Calculated properties

According to PBEsol with spin–orbit coupling, TaTe3 in Cmcm has an energy below which phonons contribute half of the electrical resistivity at 77 K of 11 meV.
According to DFT (r2SCAN), CaBe2Ge2-type NdNi2As2 has an energy below which phonons contribute half of the electrical resistivity at 77 K of 8.8 meV.
According to DFT (r2SCAN), BiNiSe in P2_13, no. 198 has an energy below which phonons contribute half of the electrical resistivity at 77 K of 12 meV.
At the DFT (r2SCAN) level, RuB in P-6m2 shows an energy below which phonons contribute half of the electrical resistivity at 77 K of 28 meV.